DFT results

Q: What does r2SCAN give for Sc2Co2N3Cl3 [P-6m2] (remark: not the ground state)?
A: The net magnetic moment μ is 0.48 μB/atom.